AlSc22GdTe12S24 (Pmm2); r²SCAN+rVV10; shear modulus: 33 GPa; Young's modulus: 83 GPa
BiSbSe3 (Pnma); HSE06+D3; energy of formation: -0.35 eV per atom
HfScLi2N3 (P21/c), neutral vacant N site (Va_{N}), N-rich limit; r²SCAN; defect formation energy: 4.35 eV
Ti2Ta2O9 (Cmmm), ion: O, by: vacancy, directions: 1; r²SCAN+U (on a learned potential's structures, which DFT didn't relax again where its forces were small, with any size correction from that potential's own relaxations) (remark: here with no correction for the supercell's size); migration barrier for O by vacancies along the easiest path: 0.85 eV
AuCa4Sb2 (I-42d), (100) surface; r²SCAN (remark: perhaps lowered by a distortion); surface energy: 0.57 J/m²
Ti2Cu3LiO6 (C2/m); HSE06; calculated least direct gap: 2.66 eV; density: 4.83 g/cm³; energy above competing phases: -10 meV/atom
L12 Pt3Er, (221) surface; r²SCAN; work function: 4.24 eV
Ga5Hg4KSe6S6 (P1); r²SCAN; net moment: 0.00 μB per atom
Pt3MgO6 (Cmmm); r²SCAN; density: 10.46 g/cm³; energy above competing phases: -42 meV/atom; cohesive energy: 4.71 eV/atom
MnZnMgO4 (P4122); r²SCAN+U; shear modulus: 83 GPa; Young's modulus: 215 GPa
Ge2Te2Se (Cmc21); r²SCAN+rVV10; density: 6.09 g/cm³; energy above competing phases: 79 meV/atom; cohesive energy: 3.22 eV/atom; states at Fermi level: 0.45 per eV per atom
Ti4Sc3Mn5O16 (P1); r²SCAN+U; density: 4.27 g/cm³; energy above competing phases: 26 meV/atom